First-principles data

[r²SCAN on HSE06 geometries] zircon-type HfSiO4, Al_Si–B_Si, charge -1, spin 1/2, about Cs symmetry, nucleus: O with 1 B at 1.62 Å and 2 Hf at 2.31 to 2.36 Å, with the most spin: ¹⁷O quadrupolar coupling constant C_Q = -10.9 MHz, integrated spin magnetization in the atom's Voronoi volume = 0.732 electrons
[HSE] cubic Y2O3, Ni_Y center, Y sublattice position coordinated by 6 O atoms, mean separation 2.28 Å, total spin magnetization 1 μB (charge state +2), 0 μB (charge state +1), metastable state of the +2 defect (remark: the same atoms are lower as another defect; the host also self-traps holes; such energies were too low in their lab check): vertical excitation energy from the VBM to the defect level, initial charge state +2 = 1.64 eV
[optB88-vdW on rev-vdW-DF2 geometries] clean AlN(10-10) surface, ordered monolayer of the thiol C7H8S (R-SH → RS* + H*, R = benzyl, H* on a surface anion) (remark: not checked against measurements; a small difference, which magnifies errors): incremental reaction energy per added molecule (2.59 → 3.24 nm⁻², negative if exothermic) = -3.0 eV, incremental reaction energy per added molecule (3.24 → 4.32 nm⁻², negative if exothermic) = -3.4 eV
[RPBE//rev-vdW-DF2] NH3 + Cl → NH2 + HCl reaction with all species adsorbed on Al/Ru-terminated RuAl(110) (remark: not checked against measurements): ΔE_r (each adsorbed species calculated separately) = 1.41 eV
[r²SCAN] gallium dangling bond back-bonded to three N atoms with an Cl atom added, near the interface of SiO2 on GaN(1-100), GaN side of interface 1, d = 0.6 Å (remark: one site in one model; one charge is only metastable; a lower structure may be missing; the passivant also bonds to other atoms; its depth differs with its charge; the same calculation in HSE06 missed its lab check): thermodynamic charge transition level ε(+2/+1) referenced to the GaN valence band maximum = -0.53 eV, thermodynamic charge transition level ε(+2/0) referenced to the GaN valence band maximum = -0.37 eV
[r²SCAN] amorphous In-Ga-O with In:Ga = 1:1, O atom (bonded to 3 In and 1 Ga; 3.02 Å from the defect) at an O vacancy holding one H (charge -1; as H on metal; the missing O was bonded to 1 In and 3 Ga; nearest metals In at 1.5 Å, Ga at 1.7 Å, Ga at 2.1 Å, Ga at 2.7 Å and Ga at 3.0 Å) (remark: such values missed their lab check; a learned potential made the glass; metals trap two of the electrons, and in HSE06 such forms are almost never as stable as charge +1; includes a lasting rearrangement of the glass): C_Q (e²qQ/h) of ¹⁷O = 4.47 MHz, asymmetry parameter of the nuclear quadrupole interaction = 0.07
[RPBE//rev-vdW-DF2] reaction Ni(dmap)2* → Ni(CH3N(CH3)CH2C(CH3)O)(dmap)* + H* on Ni/Si-terminated NiSi(111) precovered with 5.2 Cl per nm², 1.54 nm² cell, dmap: 1-dimethylamino-2-propoxide (remark: the layer rearranges into a higher form than its reference, and a lower one may exist; the search may have missed a lower arrangement of the layer; it binds differently on the clean surface): transition-state energy relative to that on the clean surface, both referenced to the gas phase = 2.54 eV
[transition-state theory on r²SCAN+rVV10] amorphous GeS2, reaction S-S + HCl → S-Cl + H-S of one molecule with one S-S bond, at one 2.06 Å bond picked for a low product, with the attacked S bonded to 1 S and 1 Ge, and the leaving S to 1 S and 1 Ge at an angle of 114° to the bond (remark: not checked against measurements; a learned potential made the glass; no tunnelling or back reaction): log10(A/s⁻¹) at 900 °C (ZPE term included in A) = 11.5
[transition-state theory on rev-vdW-DF2//r²SCAN+rVV10] hydroxylated α-Al2O3(0001) slab carrying 15.3 bridging OH groups per square nanometre, reaction O-H* + Ta(OEt)5 → O-Ta(OEt)4* + EtOH (first ligand exchange), simulation box cross-sectional area: 1.37 nm2 (remark: r2SCAN+rVV10 missed its lab check on barriers; crowded by its periodic images; the products lie above the transition state): common logarithm of the rate coefficient in s⁻¹ for reaction from the adsorbed state at T = 100 °C = 7.8, common logarithm of the rate coefficient in s⁻¹ for reaction from the adsorbed state at T = 200 °C = 8.8, common logarithm of the rate coefficient in s⁻¹ for reaction from the adsorbed state at T = 300 °C = 9.5, common logarithm of the rate coefficient in s⁻¹ for reaction from the adsorbed state at T = 400 °C = 10.0
[transition-state theory with Eckart tunneling on PW6B95-D3(BJ)//ωB97X-D3(BJ)] gas-phase abstraction Cu(iPr-amd) + NH2 → Cu(CH3CH(CH2)NC(CH3)NCH(CH3)CH3) + NH3, iPr-amd: N,N'-diisopropylacetamidinate (remark: not checked against measurements; overstated, as the saddle lies below the reactants; the pair may be trapped as a complex): log₁₀ of the second-order rate constant (cm³ molecule⁻¹ s⁻¹) in the infinite-pressure limit at 100 °C = -9.2, log₁₀ of the second-order rate constant (cm³ molecule⁻¹ s⁻¹) in the infinite-pressure limit at 200 °C = -9.2, log₁₀ of the second-order rate constant (cm³ molecule⁻¹ s⁻¹) in the infinite-pressure limit at 300 °C = -9.2, log₁₀ of the second-order rate constant (cm³ molecule⁻¹ s⁻¹) in the infinite-pressure limit at 400 °C = -9.4
[HSE06 (partly with r²SCAN force constants) + T-matrix and Boltzmann transport] BN (space group #216), Cu atom occupying a B lattice site, 1 × 10²⁰ cm⁻³ defects in the -1 charge state, 1 unpaired electron each, excluding scattering by free carriers (remark: the same calculation in r2SCAN missed its lab check on dopants that give free carriers; leaves out scattering by the defect's spin or reorientation; rough, as its electronic state depends on the k-points; the force constants are rough): mean phonon-defect scattering rate at 3 THz (mass perturbation only) = 0.46 ns⁻¹, mean phonon-defect scattering rate at 4 THz (mass perturbation only) = 1.8 ns⁻¹, mean phonon-defect scattering rate at 6 THz (mass perturbation only) = 18 ns⁻¹, mean phonon-defect scattering rate at 8 THz (mass perturbation only) = 210 ns⁻¹, mean phonon-defect scattering rate at 12 THz (mass perturbation only) = 140 ns⁻¹, mean phonon-defect scattering rate at 16 THz (mass perturbation only) = 68 ns⁻¹
[r²SCAN+rVV10] polar Pca2₁ HfO2 containing Sc on 12.5% of cation sites together with compensating O-site vacancies on 3.12% of O sites, Hf28Sc4O62 SQS (one configuration), (001) film strained biaxially by +2%, collective polarization reversal, o-t-o path (remark: the tetragonal structure is distorted): anion switching displacement relative to the cations (mean) = 0.504 Å, effective charge of an anion over its travel = -1.88 e
[DFT-LDA] rock salt Al0.75Sc0.25N with Ca on 8.33% of the cation sites and Hf on 8.33% of the cation sites, stress-free, one quasi-random Al28Sc12Hf4Ca4N48 cell (remark: the same calculation in r2SCAN+rVV10 missed its lab check): energy difference from the wurtzite phase, E − E_wurtzite = 6.8 meV per formula unit
[B3LYP-D4/C-PCM] TS2 for Ga–N cleavage in Ga(OH)F(H2O)-NHGa(OH)2(H2O) (GaN cluster model) by HF + H3O⁺ in water, 3 further explicit waters, etchant at 1 mol/L, its parts already together, a path on which the metal first binds the new group; at this point: Ga-N breaks and H transfer: Ga–N(leaving group) distance = 2.837 Å, imaginary-mode frequency ν_i (magnitude) = 186 cm⁻¹
[r²SCAN] Be-doped GaP (F-43m, 7.7×10²⁰ cm⁻³, 3.12% of Ga sites substituted), periodic dopants in the neutral charge state, lattice vectors of the r2SCAN-relaxed undoped host, spin-orbit effects omitted (remark: the same calculation in HSE06 missed its lab check): calculated E_g(doped) − E_g(undoped), taken between host-like band edges = 0.003 eV
[LC-ωPBE-D3(BJ)/SMD//B3LYP-D4] the aqueous cleavage of the Ga-N bond of Ga(NH2)2(NH3)-NHGa(NH2)2(NH3) (a cluster model of GaN) by H2O2 (keeping its O-O bond), 3 further explicit waters, etchant at 1 mol/L, a path on which the metal first binds the new group (remark: this method missed its lab check; the metal has fewer neighbors than in many solids, so may react far more easily than its film; the metal may hold too few waters; ωB97M-V's barriers on metals are below measured ones; forms with a further bridge, which can be much lower, were left out): free energy of activation ΔG_act (25 °C, max. rise from reactants or any prior minimum) = 42.6 kJ mol⁻¹, log10 of the reaction rate per bond in 1/s from the Eyring equation at 25 °C with 1 M etchant = 5.3
[r²SCAN with semicore states] amorphous In-Zn-O with In:Zn = 1:5, O atom (bonded to 1 In and 3 Zn at 2.00 to 2.24 Å), non-defective cell, melt-quench realization 5 (remark: such values missed their lab check; a learned potential made the glass): C_Q (e²qQ/h) of ¹⁷O = -3.88 MHz
[RPBE//r²SCAN+rVV10] bulk tungsten (space group Im-3m), etch reaction W(s) + 5 CO(g) → W(CO)5(g) (remark: not checked against measurements): energy change of the overall reaction per etched atom = -2.63 eV
[PBEsol on HSE06 geometries] 4H-SiC, Re_Si center, 4H polytype, charge 0, spin 1/2, on the hexagonal site of Si, about Cs symmetry, nucleus: C with 3 Si at 1.88 Å and 1 Re at 2.00 Å, 2.0 Å from the atom with the most spin, mean of 3 alike (remark: a mean over unlike nuclei or directions): isotropic ¹³C hyperfine coupling constant = -9.80 MHz, ¹³C anisotropic hyperfine parameter b (A∥ = a + 2b) = 1.73 MHz, integrated spin magnetization in the atom's Voronoi volume = 0.029 electrons
[optB88-vdW//rev-vdW-DF2] the reaction H2O2* → 2 OH* on Ir(111) precovered with 2.9 PF3 per nm², 1.03 nm² cell (remark: not checked against measurements): ΔE_r (each adsorbed species calculated separately) = -2.33 eV
[r²SCAN] interstitial S at the 52.2° Σ75 asymmetric GB in bcc Mo with (3 -4 0)/(2 -11 10) planes, MLIP stability rank 49/93 (rank 1 most stable), solute coverage 0.67 atoms/nm² (remark: not checked against measurements): segregation energy E_seg, referenced to the lowest-energy site in bulk Mo (negative means segregation is favorable) = -0.74 eV
[HSE] m-ZrO2, Zn_Zr center, charge -1, spin 1/2, about C1 symmetry, nucleus: O with 2 Zr at 2.08 to 2.13 Å and 1 O at 2.39 Å, with the most spin (remark: this charge is never the stable one): Fermi contact hyperfine coupling a_iso of ¹⁷O = -43.2 MHz, A_dip(¹⁷O) (A∥ = A_iso + 2A_dip) = -116 MHz, ¹⁷O quadrupolar coupling constant C_Q = -13.5 MHz, nuclear quadrupole coupling asymmetry η = 0.25, integrated spin magnetization in the atom's Voronoi volume = 0.762 electrons, s-orbital spin population in the atom's PAW sphere = 0.011 electrons
[HSE06-D3(BJ)//r²SCAN+rVV10] H-terminated Si(110) (one H per surface Si atom), etch step (*Si)(*SiH)2SiH + H2O(g) + NH3(g) → (*Si)(*SiH)2Si(OH) + H2(g) + NH3(g) (H2O replacing H, with NH3 as the proton's relay), simulation box with 1.25 nm² in-plane area (remark: its k-points omit Γ, so the gap may be too wide): E_LUMO − E_vac of the slab (after the step, any gaseous product desorbed) = -3.11 eV
[PBE0-D3(BJ)/SMD//B3LYP-D4] H3PO4-mediated hydrolytic cleavage of the silicon–hydrogen bond of SiH2(SiH3)-H (a molecular model of silicon) in water, direct mechanism with no adduct intermediate, 3 additional explicit waters, etchant concentration 1 mol/L (remark: this method missed its lab check): free energy of activation ΔG_act (25 °C, max. rise from reactants or any prior minimum) = 126.3 kJ mol⁻¹, log10 of the reaction rate per bond in 1/s from the Eyring equation at 25 °C with 1 M etchant = -9.3